Q: What does DFT (LDA) give for a sheet of PdTa2S4Se2 [C2/m] (2 layers)?
A: The calculated energy band gap is 0.00 eV.

Q: What does DFT (PBEsol) give for a neutral Mg vacancy (site 1 of 2) in MgS [P63mc] (32-atom cell)?
A: The net magnetic moment of the simulation cell (spin only) is 2 μB and the maximum local spin moment is 0.353 μB.

Task: estimate the r²SCAN+SOC result for a neutral Hf vacancy in HfZr3N4 [Imm2] (32-atom cell).
Answer: N(E) within ~0.4 eV of EF 0.263 states/eV per atom

Q: What does DFT (PBEsol) give for the cubic EuZn₃ (110) surface [Fm-3m, cubic] (4.7 Å thick layer)?
A: The nearest-neighbor distance averaged over all atoms is 2.679 angstrom, the film thickness measured between the outermost atomic centers is 3.501 angstrom and the separation of the closest pair of atoms is 2.546 angstrom.

Measurements on CdS (P63mc) find an ionisation energy of 7.21 eV.
Q: What does DFT (r2SCAN) give for the wurtzite CdS (10-10) surface (14.6 Å thick layer)?
A: The valence band maximum below the vacuum level is 6.20 eV.

When SrTiO3 (Pm-3m) is measured, the electronic permittivity is 6.1 (refractive index squared). When SrTiO3 (cubic, Pm-3m) is measured, the refractive index is 2.38 (at 656.3 nm).
Q: What does DFT (PBEsol) give for tetragonal SrTiO₃ [P4mm, tetragonal]?
A: The ⟨ε∞⟩ is 6.265 and the zero-frequency electronic refractive index (directional average) is 2.503.

Q: What does MACE-MPA-0+D3(BJ) (machine-learned potential) give for neutral Va(W) (next to 6 Te) in hexagonal WSTe [P-6m2, hexagonal] ((0001) biaxial strain ε = -1.2%, 24-atom cell, relative to the pure elements)?
A: The defect formation enthalpy ΔHf is 0.82 eV.

Task: estimate the PET-OMAD-S (machine-learned potential) result for the TiN (001) surface (4.2 Å thick layer).
Answer: surface formation energy 1.42 J/m²